First-principles data

B3LYP-D4/C-PCM with no outer waters gives [RuF5(H2O)]²⁻ in aqueous solution (octahedral, one unpaired electron) a shortest bonded Ru–F distance of 1.999 Å, a d_max(Ru–F) of 2.040 Å and a Ru–O_w bond distance of 2.152 Å.